First-principles data

amorphous SiO2 with 4.1×10¹⁴ OH/cm², reaction O-H* + HfCp(OMe)3 → O-Hf(C5H5)(OMe)2* + MeOH (HfCp(OMe)3 = (cyclopentadienyl)trimethoxohafnium) at a full inhibitor layer of bis(dimethylamino)dimethylsilane (bound by SiMe2(NMe2)2 + H* → SiC4H12N* + C2H7N; 2.1 per nm²), less one molecule per cell,, lateral cell area 1.45 nm², under 10 Pa of gas by transition-state theory on HSE06-D3(BJ)//r2SCAN+rVV10 (remark: not checked against measurements; one patch of a glass that a learned potential made; the reference layer relaxed to a lower form; the slab has a lower form; with estimated vibrations) → Arrhenius activation energy of the reaction from the adsorbed state at 250 °C 0.28 eV, log10 k_fwd (k_fwd in s⁻¹, adsorbed reactant) at 250 °C 6.5, log10(k_rev/s⁻¹) at 250 °C 10.2, log10 of the fraction of impinging molecules that react at 250 °C -3.7